Ag3Pt3Te8 (R-3m), neutral tellurium antisite on the silver site (6-fold site), pure-element reservoirs, 28-atom supercell
functional: DFT-PBEsol
remark: doubtful
formation energy: 0.34 eV

CrNi5 (P-62m), nickel-site palladium (next to 3 Cr and 9 Ni), on 1 of 30 sublattice sites
functional: DFT-r2SCAN
density of states within about 0.4 eV of the Fermi level: 1.199 states/eV per atom
spin polarisation near the Fermi level: -21.14 %
net spin moment of the cell: 33.55 μB
largest spin moment on one atom: 2.509 μB

full-Heusler Co2GeMn, germanium-site copper, on 1 of 8 sublattice sites
functional: SevenNet-0 (machine-learned potential)
substitution energy: 1.35 eV

S4TaZr (P2/m)
functional: HSE03+SOC
density of states within about 0.4 eV of the Fermi level: 0.328 states/eV per atom

AuBBa2Pd6 (R-3m)
functional: DFT-r2SCAN
density of states within about 0.4 eV of the Fermi level: 0.244 states/eV per atom

TiTa2VSi8 (C2), neutral Si vacancy (next to 4 Si, 2 Ta and 2 V), 36-atom cell, from the pure elements
functional: PET-OMat-S (machine-learned potential)
formation energy: 0.41 eV

La2PdRu (Fm-3m)
functional: WC
density of states within about 0.4 eV of the Fermi level: 0.604 states/eV per atom

AlCuNb (I4mm), (110) surface plane, 16.2 Å thin film
functional: r2SCAN+SOC
surface energy: 1.95 J/m2

Ni2RhTe6 (P-31m), (10-10) surface plane, 17.5 Å thin film
functional: DFT (LDA)
work function: 5.15 eV

Cu2S3Sn (Imm2), (010) surface plane, 5.7 Å thin film
functional: DFT-HSE06
calculated band gap: 1.45 eV

coesite (SiO2) (C2/c)
functional: DFT-r2SCAN
formation energy: -3.04 eV/atom
experiment: formation enthalpy = -906.31 kJ/mol (coesite, 298 K)

La3CuAl3Si2 (P31m), neutral Al vacancy, 27-atom cell
functional: r2SCAN+D3(BJ)-ATM
density of states within about 0.4 eV of the Fermi level: 0.442 states/eV per atom

Ru5ScV4 (P4/mmm), (110) surface plane, 8.5 Å thin film
functional: DFT-r2SCAN
mean distance to the nearest neighbour: 2.485 Å
distance between the film's outermost nuclei: 7.209 Å
shortest distance between two atoms: 2.341 Å

Al2ScSi2 (P-3m1), (0001) surface plane, 6.2 Å thin film
functional: DFT-PBEsol
density of states within about 0.2 eV of the Fermi level: 0.533 states/eV per atom

NaCdAs (Pnma), (001) surface, 4.0 Å film
functional: DFT-PBEsol
ionization energy: 3.30 eV

GeHgSe (P3m1)
functional: DFT-PBEsol
density of states within about 0.2 eV of the Fermi level: 0.244 states/eV per atom
mean Fermi velocity: 7.473 10⁵ m/s
shear modulus (Hill average): 12.85 GPa
Young's modulus (Hill average): 34.07 GPa
elastic constant C11: 60.12 GPa
elastic constant C12: 14.34 GPa

BiK2Rb (Fm-3m), rubidium-site strontium, on 1 of 8 sublattice sites
functional: TASK
remark: doubtful
net spin moment of the cell: 1 μB

AlCaZn3 (I4mm), zinc-site indium (4-fold site), on 1 of 15 sublattice sites
functional: DFT-HSE06
density of states within about 0.4 eV of the Fermi level: 0.352 states/eV per atom

BiGaO3 (P21/c), (001) surface plane, 7.5 Å thin film
functional: mBEEF
ionization energy: 6.19 eV

Co2NiRu (P-6m2), (11-20) surface plane, 6.4 Å thin film
functional: DFT-HSE06
calculated band gap: 0.00 eV

CaO8Zn7 (P3m1)
functional: DFT (LDA)
remark: doubtful: it includes the strain energy of another functional's geometry
formation energy: -1.85 eV/atom

RbAgH2Br4 (I222), (100) surface, 9.2 Å film
functional: DFT-PBEsol
surface energy: 0.24 J/m2

In2TeSe, neutral Te-on-Se antisite in a sheet, 36-atom cell
functional: DFT-r2SCAN
remark: doubtful
ionization energy: 5.92 eV

W3Mo4 (C2/m), (110) surface, 12.9 Å film
functional: EAM (force field)
surface energy: 2.54 J/m2

NiP2 (Pnnm), nickel-site cobalt, on 1 of 8 sublattice sites
functional: HISS
density of states within about 0.4 eV of the Fermi level: 0.093 states/eV per atom

Cl2Li (P-1)
functional: DFT-r2SCAN
remark: doubtful: it relaxed to a cell whose proportions differ from the given one's by over 8%
formation energy: -1.39 eV/atom

Al3Ti, (111) film, ~11 Å thick, outermost Al replaced by Ir
functional: BEEF-vdW
work function: 4.54 eV

Ti6In2O (P-3m1)
functional: MACE-MPA-0 (machine-learned potential)
remark: doubtful: the cell is unstable against strain in DFT
shear modulus (Hill average): 57.44 GPa
Young's modulus (Hill average): 149.3 GPa
elastic constant C11: 191.6 GPa
elastic constant C12: 91.87 GPa
elastic constant C13: 78.82 GPa
elastic constant C33: 237.4 GPa

SnHf2MoS8 (C2/m), neutral Sn-on-Hf antisite, 24-atom cell, from the pure elements
functional: DFT-r2SCAN
formation energy: 3.99 eV

Ag7Cu5Ti4 (P-43m)
functional: DFT-PBEsol
formation energy: 0.08 eV/atom

C2GaGeV4 (P-6m2)
functional: DFT-PBEsol
volume: 11.5 Å³/atom

BaPdP (P-6m2)
functional: optPBE-vdW
density of states within about 0.2 eV of the Fermi level: 0.550 states/eV per atom
mean Fermi velocity: 4.822 10⁵ m/s